Compound  Symmetry  Method  Computed E_g,dir − E_g (GLLB-SC) [eV]
SrMg2N2  P-3m1  GLLB-SC  0.00
Pb3Zr2TiO12  P2/c  GLLB-SC  0.00
LiSrGaN2  P2_1/c  GLLB-SC  0.00
NaSn2I3Br2  Cmcm  GLLB-SC  0.00
BaSr2Ca2Si2N6  C2/c  GLLB-SC  0.07
cubic perovskite rubidium cadmium trifluoride  -  GLLB-SC  1.60